DFT results

When Mg on the Hf site (Mg_Hf) in a-HfO2 (mean over sites) is calculated with r2SCAN (remark: the same calculation in HSE06 failed its lab check; a learned potential made the glass), the transition level above valence band (0/-1) is 1.35 eV, the transition level above valence band (-1/-2) is 0.67 eV and the transition level above valence band (0/-2) is 1.01 eV.

When a-Ta–Nb–Ti–La–O (19 at.% Ta, 4.8 at.% Nb, 3.9 at.% Ti, 2.1 at.% La and 70.3 at.% O) is calculated with r²SCAN with HSE06's shift (remark: a learned potential made the glass), the calculated Tauc gap is 4.422 eV and the refractive index at 633 nm is 2.156.

When a-SbTeS (atomic ratio Sb:Te:S = 24:26:50) is calculated with r²SCAN+rVV10 (remark: a learned potential made the glass; this method failed its lab check; its conductivities tend to be low), the Allen-Feldman thermal conductivity (600 K) is 0.175 W/(m K).

When F on the O site (F_O) in a-TeO2 (mean over sites, Fermi level at the valence band's top, against F2 molecules and O2 molecules) is calculated with HSE06 (remark: this method failed its lab check; a learned potential made the glass; the carrier often lies away from the defect), the formation energy (charge -1) is 1.82 eV.